Computed values

According to HSE06 (partly with r2SCAN force constants) + T-matrix and Boltzmann transport, a Ca$_\text{C}$ center in beta-silicon carbide (q = +3, spin 1/2, with off-center relaxation of Ca, defects at 1×10²⁶ m⁻³, phonon-electron scattering omitted) (remark: the same calculation in r2SCAN missed its lab check on dopants that give free carriers; the defect's scattering is probably a little low; leaves out scattering by the defect's spin or reorientation; from a small supercell, whose images affect the defect strongly) has a mean inverse phonon lifetime at 2 THz from defect-induced force-constant changes alone of 2.2 ns⁻¹, a mean inverse phonon lifetime at 3 THz from defect-induced force-constant changes alone of 330 ns⁻¹, a mean inverse phonon lifetime at 4 THz from defect-induced force-constant changes alone of 32 ns⁻¹, a mean inverse phonon lifetime at 6 THz from defect-induced force-constant changes alone of 120 ns⁻¹, a mean inverse phonon lifetime at 8 THz from defect-induced force-constant changes alone of 210 ns⁻¹ and a mean inverse phonon lifetime at 12 THz from defect-induced force-constant changes alone of 190 ns⁻¹.